Simulation summary

| Crystal | Space group | Case | Method | Remark | Result |
|---|---|---|---|---|---|
| LaSb3Te6 | P21/m | Sn on Sb's site, site 2e at 0.61 0.25 0.14, in the growth that favours it most | r2SCAN+rVV10 with HSE06 band edges | - | energy of formation for net charge 0 with the electron chemical potential at the VBM 0.47 eV; energy of formation for net charge -1 with the electron chemical potential at the VBM 0.47 eV |
| Ga2Al2As2O9 | Pbam, #55 | O vacancy (V_O), crystallographic site 2c, frac. coords. [0, 0.5, 0] | r2SCAN with HSE06 band edges | - | unpaired-spin count for q = +2 0.00; unpaired-spin count for q = 0 0.00; unpaired-spin count for q = -1 1; unpaired-spin count for q = -2 0.00 |
| ordered Sc0.25Al0.75N | Cm, #8 | - | DFT (r2SCAN) | - | E_form -1.61 eV/atom |
| Ru | P63/mmc | F migration by the interstitial mechanism, hcp | DFT (r2SCAN) | - | barrier to migration in the [0 0 1] direction 0.52 eV; upper-bound migration barrier for 3D percolation 0.91 eV |
| Bi3In5S12 | C2/m, #12 | substitutional F on the S site (F_S), most favourable growth environment for this defect, position 4i, (x, y, z) = (0.19, 0, 0.35) | r2SCAN with HSE06 band edges | further charges may be stable | formation energy (EF = Eg/2) -0.15 eV |
| CoAl6 (001) surface | Cmcm, #63 | outermost layer half a layer of Al, subsurface Al | DFT (r2SCAN) | - | isotropic surface stress f (tensile positive) 3.2 N/m |
| BaBe2Si2O7 | Pmn21, #31 | substitutional Al on the Si site (Al_Si) | hybrid DFT (HSE06) | - | charge-state transition level (0/+) referenced to the VBM 0.70 eV; donor ionization energy (0/+) 6.93 eV; acceptor ionization energy (-/0) 1.35 eV; charge-state transition level (-/0) under the CBM 6.29 eV |
| LaInO3 (11-20) surface | P63/mmc, #194 | outermost layer LaInO3, subsurface LaInO3 | DFT (r2SCAN) | - | energy of occupied surface states above the valence band maximum 0.39 eV; isotropic surface stress f (tensile positive) 0.6 N/m |
| ordered HgTe0.25S0.75 (010) surface | Pmn21, #31 | outermost layer Hg2S2, subsurface Hg | r2SCAN+rVV10 | - | S surface-atom displacement along the outward normal, referenced to the slab center 0.14 Å; Hg surface-atom displacement along the outward normal, referenced to the slab center -0.64 Å |
| (LaxGd1−x)2O3 (x = 0.125) | P-3m1, #164 | substitutionally disordered alloy | DFT (r2SCAN) | - | E_form -3.68 eV/atom |
| ZnBe2Se3 | Cc, #9 | native Se interstitial (Se_i), at the chemical potential limit most favorable to the defect | r2SCAN with HSE06 band edges | further charges may be stable | energy of formation for net charge +2 with the electron chemical potential at the VBM 2.56 eV; energy of formation for net charge +1 with the electron chemical potential at the VBM 2.94 eV; energy of formation for net charge 0 with the electron chemical potential at the VBM 3.42 eV; energy of formation for net charge -2 with the electron chemical potential at the VBM 8.87 eV |
| AlxHf1−xB2 (x = 0.5) | P6/mmm, #191 | substitutionally disordered alloy | DFT (r2SCAN) | - | E_form -0.48 eV/atom |